Simulation summary

Formula & Space group & Functional & Average volume per atom [Å³/atom] \\
\hline
LaTaN2S & P3m1 & r2SCAN+rVV10 & 16.1 \\
BeCo2Si & Fm-3m, no. 225 & r2SCAN & 9.4 \\